Computed values

[HSE06 hybrid DFT] F on O's site in amorphous In-Ga-Zn oxide (In:Ga:Zn = 1:3:2), at an O site originally bonded to Ga at 1.82 Å, Ga at 1.83 Å, Zn at 1.99 Å (remark: a learned potential made the glass; not checked against measurements; one site in one model): ΔE for filling V_O with ½F2 (q = 0 → +1, EF = E_CBM, negative if favorable) = -3.56 eV, ΔE for filling V_O with ½F2 (q = +2 → +1, EF = E_CBM, negative if favorable) = -5.42 eV
[r2SCAN + Landauer transport] hcp Ru(0001) / 4 atomic planes of bcc Ta(110) / CsCl-type NiAl(110) junction, listed from the bottom up, matched at 15:12:8 surface cells, strained by up to 2.5%, each crystal's close-packed rows turned from the last one's by 4° then 4° (remark: this method missed its lab check on sharp joins of pure metals; an idealized interface): specific resistance (resistance × area) = 2.05 fΩ m², ⟨R⟩ for electrons impinging from the bottom Ru lead = 79.3 %, average reflection probability of electrons arriving from the overlying NiAl = 65.6 %, conductance per area from the Landauer formula = 0.3542 ×10¹⁵ S/m²
[PBE0-D3(BJ)//ωB97X-D3(BJ)] Rh(CH2CHCH2)(CO) + NH3 → RhH(CH2CHCH2)(NH2)(CO) (gas phase, oxidative addition) (remark: the same calculation in ωB97M-V missed its lab check on transition metals' reaction enthalpies): enthalpy change from reactants to products at 298 K = 8.6 kJ/mol
[r2SCAN meta-GGA] hexagonal tungsten carbide (WC) [P-6m2, #187], WC-type structure, in tension along [10-10], other stresses relaxed: stored elastic energy at 15% elongation = 371.7 meV atom⁻¹, stored elastic energy at 17.5% elongation = 482.4 meV atom⁻¹, stored elastic energy at 20% elongation = 599.3 meV atom⁻¹, stored elastic energy at 22.5% elongation = 719.5 meV atom⁻¹, stored elastic energy at 25% elongation = 839.8 meV atom⁻¹, stored elastic energy at 27.5% elongation = 957.0 meV atom⁻¹
[a collision-limit estimate on PBE0-D3(BJ)] gas-phase reaction Mo(CO)5(PMe3) → Mo(CO)4(PMe3) + CO (remark: not checked against measurements): maximum possible log10 k∞ at 200 °C, k∞ in s⁻¹ = -1.9, maximum possible log10 k∞ at 300 °C, k∞ in s⁻¹ = 1.5, maximum possible log10 k∞ at 400 °C, k∞ in s⁻¹ = 3.9
[r2SCAN meta-GGA] (102) twin boundary in C54 TiSi2, with a the shortest axis and c the longest (remark: not checked against measurements; the work of separation may be too high; may not be converged): W_sep (work of separation) = 3.02 J/m^2
[B2GP-PLYP-D3(BJ)//ωB97X-D3(BJ)] dissociation of an isolated FSO3H molecule into SO2(OH) and F⁻ upon capture of a free electron, parent molecule: fluorosulfonic acid (remark: not checked against measurements): 0 K thermochemical threshold energy = 1.07 eV
[LAK + Landauer transport] Al_Sc substitution at the Σ5 (310)[001] STGB in Cu3Au-type Al3Sc, 1.89 solute atoms per nm² (remark: the same calculation in r2SCAN missed its lab check on pure metals' clean boundaries; may not be converged): change in specific resistance relative to the clean grain boundary = -0.090 fΩ m², specific resistance (resistance × area) = 1.72 fΩ m², mean probability of electron backscattering at the interface = 49.8 %, conductance per area from the Landauer formula = 0.2894 ×10¹⁵ S/m²